First-principles data

## PdTe2O5 (C2/c)
HSE06+D3 results
net spin moment: 0.00 μB/atom